Calculated properties

Calculations on O3 Ra1 Ti1 [R3m, #160] with r²SCAN yield a max. k_t² of 45.2 %, a piezoelectric coefficient e<sub>33</sub> along the direction of its maximum of 3.87 C/m², a highest longitudinal piezoelectric g constant of 268.9 mV m/N, a piezoelectric d coefficient for hydrostatic loading of 19.6 pC/N, a minimum principal strain per unit electric field along the polar axis of 4.5 pC/N and a highest piezoelectric coupling k² for thickness-shear vibration of 96.7 %. Calculations on K1 Ru1 Ta2 Te3 [P2<sub>1</sub>/m, #11] with r²SCAN yield a plasma energy along the a direction of 0.36 eV, an ω<sub>p</sub>,b of 2.60 eV, an intraband plasma frequency for c-axis polarisation of 0.32 eV and a maximum-to-median ratio of the three plasma frequency components, calculated with r2SCAN of 6.4.